crystal & case & theory & outward normal displacement Δz of Si(OH) at 8.67 fs [angstrom] & outward normal displacement Δz of Si(OH) at 19.17 fs [angstrom] & outward normal displacement Δz of Si(OH) at 29.67 fs [angstrom] & outward normal displacement Δz of Si(OH) at 43.17 fs [angstrom] & outward normal displacement Δz of Si(OH) at 59.67 fs [angstrom] & outward normal displacement Δz of Si(OH) at 79.17 fs [angstrom] \\
\hline
Si(100)-(2×1), with one OH and one H on each dimer, and every OH on the same side of the row & recoil ejection of Si(OH) from the surface, kick along the outward normal to the group Si(OH) as a whole, which has 3 Si-Si bonds to the surface and whose Si lies 2.04 Å below the highest atom, 1.18 nm² cell at 0 K, one trajectory after a recoil of 8.674 eV & r2SCAN molecular dynamics & 0.520 & 1.07 & 1.52 & 2.00 & 2.51 & 3.02 \\